Relaxed structures from a DFT study of a free-standing 1.26 nm thick (101) film of Ru2Al3 (I4/mmm); 21 atomic layers, both faces Al-terminated and cut 0.58 Å above the next Al layer

They can include metastable forms, forms that only their symmetry keeps from distorting, and reference structures, such as a clean host or a free molecule. Many lattices were held, and may come from another functional.

A film (13 Al and 8 Ru atoms), relaxed in PBEsol:
21
Lattice="3.076 0 0 1.538 7.303 0 0 0 27" pbc="T T F"
Al 3.076 2.441 7.803
Al 3.076 5.512 8.115
Ru 1.538 0.736 8.716
Ru 1.538 3.839 9.234
Al 1.538 6.542 9.975
Al 3.076 1.931 10.49
Al 3.076 4.637 11.085
Ru 1.538 0.151 11.721
Ru 1.538 3.081 12.294
Al 1.538 5.895 12.933
Al 3.076 1.296 13.5
Al 3.076 4 14.067
Ru 3.076 6.813 14.706
Ru 1.538 2.441 15.279
Al 1.538 5.257 15.915
Al 3.076 0.66 16.51
Al 3.076 3.352 17.025
Ru 3.076 6.055 17.766
Ru 1.538 1.855 18.284
Al 1.538 4.382 18.885
Al 3.076 0.151 19.197

A film (13 Al and 8 Ru atoms), relaxed in r2SCAN:
21
Lattice="3.076 0 0 1.538 7.303 0 0 0 27" pbc="T T F"
Al 3.076 2.447 7.804
Al 3.076 5.509 8.13
Ru 1.538 0.733 8.701
Ru 1.538 3.838 9.229
Al 1.538 6.545 9.974
Al 3.076 1.928 10.489
Al 3.076 4.643 11.083
Ru 1.538 0.145 11.716
Ru 1.538 3.09 12.293
Al 1.538 5.892 12.932
Al 3.076 1.296 13.5
Al 3.076 4.002 14.068
Ru 3.076 6.804 14.707
Ru 1.538 2.446 15.284
Al 1.538 5.251 15.917
Al 3.076 0.663 16.511
Al 3.076 3.349 17.026
Ru 3.076 6.056 17.771
Ru 1.538 1.859 18.299
Al 1.538 4.385 18.87
Al 3.076 0.145 19.196
